DFT results

crystal; functional; GB energy [J m⁻²]
intergranular boundary parallel to (11-23) in Ru; LDA (VASP, on a learned potential's structure); 2.10